Computed values

[MACE-MPA-0 (machine-learned potential)] spinel Co3Se4 (Fd-3m): shear modulus (Hill average) = 37.28 GPa, Young's modulus (Hill average) = 99.43 GPa, elastic constant C11 = 152.6 GPa, elastic constant C12 = 73.14 GPa, elastic constant C44 = 35.73 GPa, Poisson's ratio (Hill average) = 0.334